First-principles data

MFM capacitor at V = 0 (film: Pca21 ZrO$_{2}$ (001), both electrodes: Mo (110)), 8 cation planes thick, bcc Mo strained to fit the film, abrupt single-domain model, polarization counted from cubic fluorite, with 1/2 F added for each outermost cation at its top interface, polarized away from the top interface | TASK on r²SCAN+rVV10 geometries (remark: the same calculation in HSE06 missed its lab check) | electron barrier (interface that the polarization points away from): 1.74 eV | electron barrier (interface that the polarization points toward): 1.70 eV | hole barrier (interface that the polarization points away from): 3.39 eV | hole barrier (interface that the polarization points toward): 3.42 eV
periodic bulk crystal of CuCl$_{2}$ in C2/m, etch reaction CuCl2(s) + Hacnac(g) → CuCl(acnac)(g) + HCl(g) (acnac = 4-iminopent-2-en-2-olate) | RPBE//r²SCAN+rVV10 (remark: only r2SCAN+rVV10 has a lab check's verdict) | overall reaction energy per atom removed: 0.35 eV
the reaction SiH2I2* → SiHI2* + H* on Si-terminated TaSi2(10-12) precovered with 6.5 I per nm², 1.53 nm² cell | r²SCAN+rVV10//rev-vdW-DF2 (remark: the same calculation in rev-vdW-DF2 missed its lab check on clean surfaces' barriers; the barrier may be far too high, as the path may not begin at the reactant's lowest pose; the surface itself rearranges; the search may have missed a lower arrangement of the layer; a lower path, on which other bonds change too, may exist; any barrier to entering the layer is left out) | energy of the transition state relative to the gas-phase reactant: 1.94 eV
adsorbate-free NiO(100), etch step CCl4(g) → CCl3 (on 2 Ni) + Cl (on 1 Ni), where the CCl3 is held only through its Cl, with no bond from its C to the surface (CCl4 breaking its C-Cl bond), 1.38 nm² cell | RPBE//r²SCAN+rVV10 (remark: not checked against measurements; no Hubbard U) | adsorption energy before reaction (negative if bound): 0.40 eV | reaction energy (from the separated reactants to the product): 0.67 eV | energy of the same dissociation (from the separated reactants to its lowest product found, which may be bonded otherwise than in the equation): -0.15 eV